## AuAsP2Se7 (space group C2)
r²SCAN+rVV10 results
remark: doubtful
harmonic mean of the directional hole effective masses: 0.877 m₀

## SrCr$_{3}$Fe$_{4}$O$_{12}$ (space group Im$\bar{3}$, No. 204)
r2SCAN results
net spin moment: 0.50 μB/atom

## ordered HgSe$_{0.5}$Te$_{0.5}$ (space group P$\bar{4}$m2, No. 115), uniaxial [001] strain of -4.5%, laterally clamped
MACE-MPA-0 (machine-learned potential) results
E(ε) − E(0): 9.789 meV per atom
uniaxial normal stress (compression negative): -2.045 GPa

## 15R-carborundum, uniaxial strain ∥ [0001]: +0.5%
GFN1-xTB (tight binding) results
CBM effective mass: 0.55 m₀
measured: unstrained SiC (15R, R3m): electron mass 1 m_e

## Ta2CN (space group P3m1)
PBE results
volume per atom: 13.6 Å3/atom

## Mn$_{2}$SbBi (space group P$\bar{6}$m2, No. 187)
LDA results
net spin moment: 1.74 μB/atom

## Fe$_{2}$Ga (space group Cmmm, No. 65), at p = 12 GPa
MACE-MPA-0 (machine-learned potential) results
volume per atom: 12.1 Å3/atom

## SrSnO$_{3}$ (strontium tin oxide) (space group P6$_{3}$mc, No. 186)
r2SCAN results
E$_{f}$: -2.20 eV/atom